We ran r2SCAN on an excess Rh atom in non-crystalline HfSiO₄ (defect charge +1, ensemble average over cells) (remark: not checked against measurements; a learned potential made the glass) and found that its activation barrier for moving 10 Å from the ground-state site is 1.16 eV.
We ran HSE06 on r2SCAN geometries on one additional Na atom in an H-free amorphous SiOC network with 9% C (defect charge +1, ensemble average over cells) (remark: not checked against measurements; the glass is a bond-switching model) and found that its activation barrier for moving 10 Å from the ground-state site is 0.57 eV.